DFT results

compound & space group & system & theory & remark & log10 of the diffusion coefficient in m²/s at 100 °C & log10 of the diffusion coefficient in m²/s at 400 °C & log10 of the diffusion coefficient in m²/s at 800 °C & apparent activation energy of the diffusion coefficient at 400 °C [eV] & log10 of the diffusion pre-exponential factor D$_{0}$ (m²/s) at 400 °C \\
\hline
TiSi2 & Cmcm & C migration by the interstitial mechanism, in the slowest direction, along [010] & r2SCAN+rVV10 + harmonic transition-state theory on rescaled r2SCAN geometries and vibrations & not checked against measurements; most of the impurity would be trapped at vacancies, so a measured diffusivity would be lower & -31.8 & -20.1 & -14.7 & 1.95 & -5.5 \\